formula & space group & case & functional & result \\
\hline
Rh$_6$CuAl$_5$ & Cmmm & (010) slab, 12.6 Å film & r2SCAN+D3(BJ)-ATM & surface energy 2.53 J/m² \\
NaLi$_3$Ti$_4$Ir$_4$Sn$_4$ & P$\bar{4}$3m & - & MACE-MPA-0 (machine-learned potential) & volume 15.9 Å³ per atom \\
AlSnS2 & R-3m & (11-20) surface, 3.5 Å film & HISS & density of states within about 0.2 eV of the Fermi level 0.125 states/eV per atom \\
Mg$_5$Sc$_4$ & I4/mmm & In incorporated on the Mg sublattice (next to 8 Mg and 4 Sc), 10% In & MN12-SX & density of states within about 0.4 eV of the Fermi level 0.752 states/eV per atom \\